First-principles data

Task: estimate the r2SCAN+rVV10 result for the reaction ethanedithiol → C2H5S2* + H* (by S-H scission, opening one of the surface's Si-O bonds; ethanedithiol = 1,2-ethanedithiol) on methylated amorphous SiO2 with 2.8 Si-CH3/nm² and 1.4 OH/nm² (model of SiOCH) (A = 1.45 nm² per cell) (remark: one patch of a glass that a learned potential made; the slab may have a lower form).
Answer: H–O separation at the saddle point for the bond that forms 1.27 Å, S–Si separation at the saddle point for the bond that forms 2.36 Å, dTS(S–H) of the bond cleaved in the reaction 1.58 Å, dTS(O–Si) of the bond cleaved in the reaction 1.82 Å and lower limit of the transition-state imaginary frequency 1018 cm⁻¹

Task: estimate the PBE0-D3(BJ) result for the gas-phase reaction Y(NEt2)3 + H2O → Y(NEt2)2(OH) + HNEt2 (remark: not checked against measurements).
Answer: reaction enthalpy ΔHr at T = 298 K -61.7 kJ mol⁻¹ and ΔrS(298 K, 1 bar) 56 J/(mol K)

Q: What does HSE06 on r2SCAN+rVV10 geometries give for a free-standing (01-12) film of 3 cation layers cut from α (corundum, R-3c) Ga2O3 (indexed on a 5.0 × 5.0 × 13.4 Å cell, bare) (remark: not checked against measurements; the k-mesh can miss a band edge)?
A: The depth of the valence band maximum below the higher of the two surface vacuum levels is 8.46 eV, the surface ionization potential on the side where the vacuum level lies lower is 6.96 eV, the EA (higher-vacuum-level surface) is 4.90 eV, the EEA on the low-vacuum-level side of the slab is 3.40 eV and the calculated band gap (counting any surface states) is 3.56 eV.

Q: What does r2SCAN give for an O atom (bonded to 3 Ga at 1.82 to 1.90 Å) in amorphous Ga-Zn oxide (Ga:Zn = 1:1) (defect-free, quenched sample 2) (remark: such values missed their lab check; a learned potential made the glass)?
A: The electric quadrupole coupling constant C_Q of the O-17 nucleus is 5.97 MHz and the electric-field-gradient (EFG) asymmetry η is 0.41.

Q: What does PBE0-D3(BJ)//ωB97X-D3(BJ) give for the gas-phase dissociative electron attachment e⁻ + SeOBr → SeBr + O⁻ (remark: not checked against measurements)?
A: The 0 K thermochemical threshold energy is 2.48 eV.

Task: estimate the rev-vdW-DF2 result for loss of a C atom from CCN* to the Ru(10-15) surface, leaving CN* + C*.
Answer: breaking C–C bond length in the transition state 2.01 Å, modulus of the imaginary harmonic frequency of the transition structure on a rigid slab 449 cm⁻¹, net atomic Bader charges summed over the adsorbate in the transition state -1.14 e and ZPE(TS) − ZPE(reactant state) -0.05 eV

Task: estimate the PBE0-D3(BJ)//ωB97X-D3(BJ) result for the gas-phase dissociative electron attachment e⁻ + NiH(acac) → Ni(acac)⁻ + H (acac: acetylacetonato) (remark: not checked against measurements).
Answer: 0 K thermochemical threshold energy 1.97 eV

Task: estimate the rev-vdW-DF2 result for AlH2I adsorbed on the Cu(111) surface.
Answer: d(Al_ads–Cu_surf), shortest 2.45 Å, d(H_ads–Cu_surf), shortest 1.64 Å, d(I_ads–Cu_surf), shortest 2.74 Å, longest Al–H bond in the adsorbed species 1.77 Å and adsorbate Al–I bond length 2.85 Å

Task: estimate the ωB97M-V//ωB97X-D3(BJ) result for gaseous GeF2(OH) (name: difluoro(hydroxo)germanium).
Answer: Ge 4s character of the added electron's orbital in the geometry-optimised anion 36 %, Ge 4p character of the added electron's orbital in the geometry-optimised anion 27 %, F 2p character of the added electron's orbital in the geometry-optimised anion 19 %, O 2p character of the added electron's orbital in the geometry-optimised anion 11 % and RMS radius of the excess-electron orbital in the relaxed anion 1.7 Å

Q: What does PBEsol on HSE06 geometries give for a substitutional aluminum atom next to a substitutional gallium atom in diamond cubic Si (charge -1, spin 1/2, about C3v symmetry, nucleus: Si with 4 Si at 2.35 to 2.36 Å, 6.09 Å from the atom with the most spin, mean of 3 alike)?
A: The site spin magnetisation (Voronoi-cell integration) is 0.026 electrons.

Task: estimate the HSE06 on r2SCAN geometries result for a Zn atom (bonded to 4 O; 3.69 Å from the defect) at an O vacancy holding two H (charge +2; as one H on metal and a hydroxyl; the missing O was bonded to 1 In and 3 Zn; nearest metals Zn at 1.9 Å, In at 1.9 Å, Zn at 2.0 Å, Zn at 3.1 Å and Zn at 3.2 Å) in a-InGaZnO4 at a low density of 4.75 g/cm³ (remark: such values missed their lab check; a learned potential made the glass).
Answer: QCC C_Q for Zn-67 38.9 MHz

Q: What does rev-vdW-DF2//r2SCAN+rVV10 give for H2O adsorbed on a full inhibitor layer of trimethoxy(propyl)silane (bound by Si(nPr)(OMe)3 → SiC5H13O2* + CH2O* + ½ H2; 2.0 per nm²) on clean Mo(110) surface (A = 1.54 nm² per cell) (remark: r2SCAN+rVV10 missed its lab check on layers' densities and losses)?
A: The molecular adsorption energy, E(surface + molecule) − E(surface) − E(molecule) is -0.45 eV.

Task: estimate the HSE06 on r2SCAN+rVV10 geometries result for the polar Pca2₁ phase of HfO2 with 3.12 cat.% Ca and compensating vacancies on 1.56% of O sites ((111) film, +2% biaxial strain, one Hf31CaO63 SQS) (remark: not checked against measurements).
Answer: calculated band gap (counting any defect levels) 5.22 eV

Task: estimate the ωB97M(2) with measured sublimation enthalpies and rev-vdW-DF2's formation energy of the solid result for the reaction 3 MoH2Cp2(g) + SiH3CH3(g) → Mo3Si(s) + 31/5 CpH(g) + 12/5 H2(g) (remark: the same calculation in ωB97M-V missed its lab check).
Answer: ΔH(298 K) of reaction 0.31 eV

Task: estimate the r2SCAN+rVV10 result for a free-standing cubic (P-43m) HfO2(111) slab with 5 cation layers (with 2 NH in place of 2 O per face in a 44 Å² surface unit cell) (remark: not checked against measurements; the film left that phase as it relaxed, and what it became depends on the search; sensitive to the arrangement of H).
Answer: d_1,2 (cation layers numbered from the higher-E_vac surface) 2.917 Å, d_2,3 (cation layers numbered from the higher-E_vac surface) 2.978 Å, d_3,4 (cation layers numbered from the higher-E_vac surface) 2.970 Å and d_4,5 (cation layers numbered from the higher-E_vac surface) 2.967 Å

Q: What does PBEsol give for a (557)-oriented Ag surface (Fm-3m) (miscut from (111), without reconstruction) (remark: not checked against measurements)?
A: The surface energy γ is 1.09 J m⁻².
Measurements on Ag (Fm-3m) find a mean surface energy of 1.14 J/m².

Q: What does HSE06 give for Cl on O's site in amorphous In-Ga-Zn oxide (In:Ga:Zn = 3:2:1) (at an O site originally bonded to Ga at 1.82 Å, Zn at 1.88 Å, In at 2.14 Å) (remark: a learned potential made the glass; not checked against measurements; one site in one model)?
A: The reaction energy ΔE for V_O (charge 0) + ½Cl2 → filled site (charge +1) with EF at the conduction band minimum (negative if favourable) is -1.47 eV and the reaction energy ΔE for V_O (charge +2) + ½Cl2 → filled site (charge +1) with EF at the conduction band minimum (negative if favourable) is -1.43 eV.

Task: estimate the transition-state theory on r2SCAN+rVV10 result for the reaction MoF6 → MoF5* + F* on bare cubic TaN(100), distorted (1.54 nm² surface unit cell, gas-phase pressure of 10 Pa) (remark: this method missed its lab check on sticking probabilities; a lower path may exist; a structure isn't fully relaxed; the ideal slab's distortion is peculiar to this cell).
Answer: Arrhenius activation energy Ea with the adsorbed state as initial state, T = 250 °C 0.06 eV, log10 of the pre-exponential factor for the reaction from the adsorbed state in s⁻¹ at 250 °C 13.0, log10 k_fwd (k_fwd in s⁻¹, adsorbed reactant) at 250 °C 12.5 and base-10 logarithm of the reactive sticking coefficient, 250 °C 0.0

Task: estimate the r2SCAN+rVV10 result for the reaction TaCl5 → TaCl5* (between the inhibitors) at a full inhibitor layer of (dimethylamino)trimethylsilane (bound by SiMe3(NMe2) → SiC5H14N* + ½ H2; 2.0 per nm²) on bare W(110) (1.48 nm² cell) (remark: not checked against measurements; the inhibitors move aside, over an unknown barrier; the top may be a constrained point on the way into the layer).
Answer: apparent barrier (transition state vs. separated reactants) -0.59 eV and surface reaction barrier starting from the adsorbed state 0.33 eV

Q: What does r2SCAN+rVV10 give for a 6-atom Rh cluster on bare rutile TiO2(110) (lowest flat-lying form) (remark: depends on the slab's thickness)?
A: The closest Rh···Rh contact within the cluster is 2.52 Å, the shortest distance to a surface O atom is 2.03 Å, the cluster net charge from Bader analysis is 1.01 e, the Σm_Hirshfeld over the cluster atoms (spin only) is 5.6 Bohr magnetons and the E_adh (vs. isolated cluster at its as-adsorbed geometry, positive if bound) is 8.06 eV.

Task: estimate the LDA on r2SCAN+rVV10 geometries result for a freestanding (-111)-oriented monoclinic Hf0.5Zr0.5O2 (P21/c) thin film with a thickness of 5 cation layers (4 H2O adsorbed on each side of the slab per 44 Å² cell, alternating Hf and Zr cation planes) (remark: the same calculation in r2SCAN+rVV10 missed its lab check).
Answer: surface energy γ (mean of both faces, relative to the crystal and free H2O at 0 K) -0.83 J m⁻² and average adsorption energy E_ads per H2O molecule, referenced to the clean slab (negative if favourable) -1.492 eV

Task: estimate the r2SCAN result for a Ga atom (bonded to 4 O; 2.24 Å from the defect) at interstitial H (charge -1; as H on metal; nearest metals Zn at 1.7 Å, In at 2.1 Å, Ga at 2.2 Å, In at 3.2 Å and In at 3.7 Å) in amorphous In-Ga-Zn oxide (In:Ga:Zn = 4:1:1) (remark: not checked against measurements; a learned potential made the glass; usually not the lowest form at this charge; includes a lasting rearrangement of the glass; without the cell's charged background, about 0.2 eV higher per unit of positive charge; with the core hole its sign may differ).
Answer: initial-state Ga 1s core-level shift (CLS) from the mean Ga binding energy in the defect-free film 0.25 eV and ΔEB(Ga 1s, initial state) with respect to the same site in the defect-free cell 0.26 eV

Q: What does ωB97M-V/SMD//B3LYP-D4 with 12 explicit outer waters and a learned potential's vibrations give for the aqueous conversion of [Ru(C3H6NO2)(H2O)4]²⁺ (octahedral, doublet, ligand bound by 1 amine N and 1 carboxyl O) to [Ru(C3H7NO2)(OH)(H2O)3]²⁺ (octahedral, doublet, ligand bound by 1 amine N and 1 carboxyl O, protonated at carboxyl O) (balanced by liquid water; ligand, in any protonation state: β-alaninate) (remark: not checked against measurements; unsure by about 10 kJ/mol)?
A: The standard ΔG at 25 °C is 31.0 kJ mol⁻¹.

Task: estimate the DD-RSH-CAM result for interstitial Mo in monoclinic As2Se3 (P21/c) (remark: a lower state may be missing; less sure for a partly filled d or f shell; this method missed its lab check).
Answer: trap level Et − Ev (+3/+2) 0.80 eV, trap depth Ec − Et (+3/+2) 1.39 eV, trap level Et − Ev (+2/0) 0.99 eV and trap depth Ec − Et (+2/0) 1.20 eV